First-principles data

Co atom inserted into amorphous ZrSiO$_{4}$, energetically preferred site of each cell, arithmetic mean over cells / r2SCAN+rVV10 on r2SCAN geometries (remark: not checked against measurements; a learned potential made the glass) / (3+/2+) defect level above the top of the valence band 0.40 eV / (2+/+) defect level above the top of the valence band 2.75 eV
monoclinic ZrO2 [P21/c], Be on Zr's site, net spin 1 μB at charge -1 and 0 μB at charge -2 / r2SCAN (remark: it has rearranged away from the named sites; one charge is never the lowest (negative U); this method missed its lab check) / (-/2-) defect level above the top of the valence band 0.31 eV / (-/2-) defect level below the bottom of the conduction band 3.85 eV
c-indium oxide, nearest-neighbor C$_{\mathrm{O}}$–H$_{\mathrm{i}}$ pair, net spin moment: 0 μB for charge +3, 1 μB for charge +2, metastable defect configuration for charge +3 / HISS (remark: it has rearranged away from the named sites; one charge is never the lowest (negative U); this method missed its lab check) / (3+/2+) defect level above the top of the valence band 1.83 eV / (3+/2+) defect level below the bottom of the conduction band 1.72 eV
4H-silicon carbide, nearest-neighbor Sc$_{\mathrm{Si}}$–H$_{\mathrm{i}}$ pair, energetically preferred configuration in each charge state / r2SCAN (remark: not checked against measurements) / (0/2-) defect level above the top of the valence band 2.17 eV / dε(0/-2)/dP, referenced to the VBM 5 meV/GPa / rate of change with pressure of E$_{C}$ − E$_{T}$ for the (0/-2) level -2 meV/GPa
α-alumina [R$\bar{3}$c], nearest-neighbor C$_{\mathrm{O}}$–V$_{\mathrm{O}}$ pair, net spin moment: 1 μB for charge -1, 0 μB for charge -2, metastable defect configuration for charge -1 / HISS (remark: this method missed its lab check) / (-/2-) defect level above the top of the valence band 5.57 eV / (-/2-) defect level below the bottom of the conduction band 3.88 eV
carbon (C) [Fd$\bar{3}$m], nearest-neighbor Al$_{\mathrm{C}}$–V$_{\mathrm{C}}$ pair, μ$_{tot}$(q = -2) = 1 μB, μ$_{tot}$(q = -3) = 0 μB / HISS (remark: an unsure charge correction; this method missed its lab check) / (2-/3-) defect level above the top of the valence band 3.93 eV / (2-/3-) defect level below the bottom of the conduction band 2.09 eV
ordered Hf$_{0.5}$Zr$_{0.5}$O$_{2}$ [Cmmm], Pt$_{\mathrm{i}}$ / HSE06 (remark: a lower state may be missing; spin-orbit coupling matters here, and is left out; less sure for a partly filled d or f shell; the carriers may be the host's own; a charge may not be stable; the host's gap may be too narrow; this method missed its lab check) / (2-/4-) defect level above the top of the valence band 4.91 eV / (2-/4-) defect level below the bottom of the conduction band 0.45 eV
bixbyite dysprosium sesquioxide, copper substituting for dysprosium, substitutional site 8a, coordination number 6 with O ligands, mean bond length at the site 2.28 Å / HSE06 (remark: less sure for a partly filled d or f shell; a charge may not be stable; the carriers may be the host's own; the host's gap may be too narrow; this method missed its lab check) / (2+/+) defect level above the top of the valence band 0.33 eV / (2+/+) defect level below the bottom of the conduction band 5.14 eV
cubic BAs [F-43m], Br on As's site / HSE06 / (2+/+) defect level above the top of the valence band 0.63 eV / (2+/+) defect level below the bottom of the conduction band 1.20 eV
α-quartz SiO2 [P3221], F on O's site next to a vacancy of O, net spin 0 μB at charge +3 and 1 μB at charge +2, in a metastable form at charge +2 / DD-r2SCAN (remark: one charge is never the lowest (negative U); the pair isn't bound at some charges; an unsure charge correction) / (3+/2+) defect level above the top of the valence band 4.78 eV / (3+/2+) defect level below the bottom of the conduction band 5.80 eV
YAG (YAG), Ce$_{\mathrm{Y}}$ / G₀W₀@r2SCAN + r2SCAN relaxation energies (remark: less sure for a partly filled d or f shell; the host's gap may be too narrow; a doubtful quasiparticle; not converged with the cell's size; not checked against measurements) / (+/0) defect level above the top of the valence band 3.36 eV [expt.: Y3Al5O12 (garnet, Ia-3d): defect level above the valence band = 2.4 eV (for Ce, deep donor (0/+), Ce3+/Ce4+, on Y site, photoconductivity onset)]
free-standing 1T-SnS$_{2}$ ML with CO in place of one S atom / r2SCAN+rVV10 with spin–orbit coupling (remark: the same atoms are lower as another defect; such values missed their lab check) / (2+/+) defect level above the top of the valence band -0.31 eV / (2+/+) defect level below the bottom of the conduction band 2.26 eV / ε(+2/+1) − E$_{vac}$ -7.42 eV
rhombohedral lanthanum aluminate, nearest-neighbor Hf$_{\mathrm{Al}}$–V$_{\mathrm{O}}$ pair, energetically preferred configuration in each charge state / DD-r2SCAN (remark: not checked against measurements) / (0/-) defect level above the top of the valence band 5.67 eV
C on Te's site beside a vacancy of Te across the layer in free-standing monolayer 2H-MoTe2 / r2SCAN+rVV10 (remark: such values missed their lab check) / (-/2-) defect level above the top of the valence band 1.66 eV / (-/2-) defect level below the bottom of the conduction band -0.49 eV / ε(-1/-2) − E$_{vac}$ -3.41 eV
disilicon dinitride oxide (Si$_{2}$N$_{2}$O) [Cmc2$_{1}$], Cu$_{\mathrm{Si}}$, μ$_{tot}$(q = -1) = 2 μB, μ$_{tot}$(q = -2) = 1 μB / DD-r2SCAN / (-/2-) defect level above the top of the valence band 3.26 eV / (-/2-) defect level below the bottom of the conduction band 4.79 eV
sphalerite (zinc sulfide), P$_{\mathrm{S}}$ / DD-RSH-CAM (remark: not converged with the cell's size; a charge may not be stable; this method missed its lab check) / (2+/+) defect level above the top of the valence band 0.22 eV / (2+/+) defect level below the bottom of the conduction band 3.87 eV
rhombohedral Sb2Te3 [R-3m], interstitial Al / DD-RSH-CAM (remark: an unsure finite-size correction; a lower state may be missing; spin-orbit coupling matters here, and is left out; a charge may not be stable; this method missed its lab check) / (3+/+) defect level above the top of the valence band 0.00 eV / (3+/+) defect level below the bottom of the conduction band 0.28 eV
ordered Mg$_{0.5}$Zn$_{0.5}$O [Pmc2$_{1}$], Mo$_{\mathrm{Zn}}$, ordered alloy / HSE06 (remark: less sure for a partly filled d or f shell; a charge may not be stable; the host's gap may be too narrow) / (4+/3+) defect level above the top of the valence band 0.24 eV / (4+/3+) defect level below the bottom of the conduction band 3.62 eV
β-silicon nitride [P6$_{3}$/m], nearest-neighbor Al$_{\mathrm{Si}}$–C$_{\mathrm{N}}$ pair, energetically preferred configuration in each charge state / r2SCAN (remark: the pair may not be bound; its two charges lie on unlike sites or axes; not checked against measurements) / (0/-) defect level above the top of the valence band 1.12 eV / dε(0/-1)/dP, referenced to the VBM 18 meV/GPa / rate of change with pressure of E$_{C}$ − E$_{T}$ for the (0/-1) level -3 meV/GPa
diamond-cubic germanium [Fd$\bar{3}$m], Hg$_{\mathrm{Ge}}$, energetically preferred configuration in each charge state / HSE06 / (-/2-) defect level above the top of the valence band 0.31 eV / dε(-1/-2)/dP, referenced to the VBM 10 meV/GPa / rate of change with pressure of E$_{C}$ − E$_{T}$ for the (-1/-2) level 40 meV/GPa [expt.: Ge (Fd-3m): defect level above the valence band = 0.23 eV (for Hg, double acceptor, second level)]
monoclinic HfO2 [P21/c], Rh on Hf's site / DD-RSH-CAM (remark: less sure for a partly filled d or f shell; an unsure finite-size correction) / (3-/5-) defect level above the top of the valence band 6.39 eV / (3-/5-) defect level below the bottom of the conduction band 0.45 eV
Ga atom inserted into amorphous Zn$_{2}$SiO$_{4}$, energetically preferred site of each cell, arithmetic mean over cells / r2SCAN (remark: not checked against measurements; a learned potential made the glass; a charge between them is left out, as it didn't stay on the guest) / (3+/+) defect level above the top of the valence band 1.75 eV
Aurivillius-phase strontium bismuth tantalate [Cmc2$_{1}$], Mg$_{\mathrm{Bi}}$ / HSE06 (remark: the host's gap is unsure; not checked against measurements) / (+/-) defect level above the top of the valence band 1.09 eV / (+/-) defect level below the bottom of the conduction band 2.67 eV
B-tantalum pentoxide, Br$_{\mathrm{O}}$, 4e position, CN = 2 (Ta), average neighbour distance 1.91 Å / r2SCAN with HSE06 band edges (remark: an unsure finite-size correction; the host's gap is unsure; this method missed its lab check) / (7+/+) defect level above the top of the valence band 1.01 eV / (7+/+) defect level below the bottom of the conduction band 3.73 eV